DFT results

Within optB88-vdW, BaMg2SeS2 (Immm) (-1.5% uniaxial strain along [001]) is found to have an elastic strain energy of 1.509 meV per atom and a stress along the uniaxial loading direction (positive for tension) of -1.285 GPa.
Ca<sub>4</sub>Si<sub>2</sub>Se<sub>7</sub>S (Pm, monoclinic) (+1.6% equibiaxial strain in (100)) was studied in vdW-DF, where its elastic strain energy equals 2.455 meV per atom and its average of the two in-plane principal stresses (tension taken as positive) equals 0.888 GPa.
Within r²SCAN+D3(BJ), Cu2HgSnTe4 (I-42m) ([110]–[001] shear strain: +2.25%) is found to have an elastic strain energy of 1.303 meV per atom and a τ of 0.628 GPa.
CsYSnCl6 (P312) (-0.75% biaxial strain in the (0001) plane) was studied in DFT (PBEsol), where its elastic strain energy equals 0.348 meV per atom and its average of the two in-plane principal stresses (tension taken as positive) equals -0.201 GPa.
CrB<sub>4</sub> (Immm, orthorhombic) (+1.6% equibiaxial strain in (001)) was studied in PET-OMAD-S (machine-learned potential), where its elastic strain energy equals 6.538 meV per atom and its average of the two in-plane principal stresses (tension taken as positive) equals 8.703 GPa.
Within r2SCAN meta-GGA, LiNbO3-type ZnTiO3 (R3c) (-0.8% uniaxial strain along [1-100]) is found to have an elastic strain energy of 0.491 meV per atom and a stress along the uniaxial loading direction (positive for tension) of -1.926 GPa.
Ti<sub>2</sub>NbV<sub>2</sub>Fe (C2/m, monoclinic) (-1.5% equibiaxial strain in (100)) was studied in HSE06 hybrid DFT, where its elastic strain energy equals 6.336 meV per atom and its average of the two in-plane principal stresses (tension taken as positive) equals -4.602 GPa.
Within r²SCAN+D4+SOC, FrLi3S2 (P-3m1) (+2% biaxial strain in the (10-10) plane) is found to have an elastic strain energy of 0.962 meV per atom and an average of the two in-plane principal stresses (tension taken as positive) of 0.227 GPa.
Within DFT (PBEsol), CsRbLiRhBr<sub>6</sub> (P3m1, trigonal) (+3% equibiaxial strain in (11-20)) is found to have an elastic strain energy of 3.894 meV per atom and an average of the two in-plane principal stresses (tension taken as positive) of 0.644 GPa.
Within PET-OMat-S (machine-learned potential), Y2CoRu3P4 (C222) (+1% biaxial strain in the (001) plane) is found to have an elastic strain energy of 2.888 meV per atom and an average of the two in-plane principal stresses (tension taken as positive) of 2.855 GPa.
LiTlCl<sub>2</sub> (Cmcm, orthorhombic) (+3% equibiaxial strain in (010)) was studied in DFT (PBEsol), where its elastic strain energy equals 3.402 meV per atom and its average of the two in-plane principal stresses (tension taken as positive) equals 0.716 GPa.
Within r²SCAN+SOC, Sr<sub>4</sub>HfPbO<sub>8</sub> (P2/m, monoclinic) ([001], [010] shear strain component = +6.75%) is found to have an elastic strain energy of 13.79 meV per atom and a τ of 4.294 GPa.